First-principles data

- B3 AlP, (110) biaxial strain, ε = +1%: GGA-PBEsol (remark: without LO-TO splitting) ω$_{max}$(Γ) 428 1/cm; vs experiment: unstrained AlP (zincblende, F-43m): zone-centre TO phonon 54.5 meV
- Zr2HfCN2 in I4/mmm: MACE-MPA-0 (machine-learned potential) bulk modulus B$_0$ 266 GPa
- MoTeSe in R3m, rhombohedral, (0001) biaxial strain, ε = +2%: MACE-MPA-0+D3(BJ) (machine-learned potential) volume per atom 22.6 A^3/atom
- BaNb$_2$Ta$_2$O$_{11}$ in R$\bar{3}$m, rhombohedral: GGA-PBEsol calculated smallest valence-to-conduction band gap at the same k-point 2.236 eV